DFT results

TASK run on O vacancy near where Al₂O₃ meets the cation-terminated (001) face of In₀.₅Ga₀.₅As, 0.8 Å into the amorphous Al2O3 from interface 2, the lower cation-terminated (001) face of In0.5Ga0.5As against Al2O3, at a site bonded to 1 Al + 1 Ga + 1 In (remark: one site in one model; a metastable level in HSE06; includes a wider rearrangement of the stack; the same calculation in HSE06 missed its lab check) finished: transition level above valence band of In0.5Ga0.5As (0/-1) = 0.81 eV